4H-SiC(0001), with one OH on each top Si atom, etch step (*C)3Si(OH) + HBr(g) → (*C)3SiBr + H2O(g) (HBr replacing OH), 0.98 nm² cell by rev-vdW-DF2//r2SCAN+rVV10 (remark: r2SCAN+rVV10 missed its lab check on barriers; a higher saddle may lie on the way; on the hexagonally stacked one of this polytype's two terraces; the saddle covers only a later part of the step; the saddle covers only part of the step; the saddle may be that of another motion) => reverse barrier (from the adsorbed products) 2.13 eV
silicon dangling bond back-bonded to three silicon atoms near the interface of SiO2 with Si(001) (model #3), 0.8 Å into the Si from interface 2, total charge 0, reaction: Si• + H2 → Si-H + H by HSE06 (remark: one path at one site in one model; the end is hardly a minimum; this method missed its lab check) => reverse barrier 0.01 eV, reaction energy (final less initial state) 1.08 eV
chlorinated α-Al2O3(0001) (terminal Cl: 5.1 nm⁻², bridging OH: 5.1 nm⁻²), etch step *AlCl + HCl(g) → *AlCl-Cl + H (on 1 Cl) (HCl splitting its H-Cl bond), cell area 1.37 nm² by RPBE//r2SCAN+rVV10 (remark: not checked against measurements; other bonds change too; the product isn't quite the equation's) => reverse barrier 0.63 eV
Si dangling bond with two C back-bonds and one N back-bond near the nitridated SiO2/4H-SiC(11-20) interface, 0.6 Å into the 4H-SiC from interface 1, total charge 0, reaction: Si-H → bare Si + H on a nearby anion by HSE06 (remark: one path at one site in one model; the products have a lower arrangement; this method missed its lab check) => reverse barrier 0.75 eV, reaction energy (final less initial state) 2.13 eV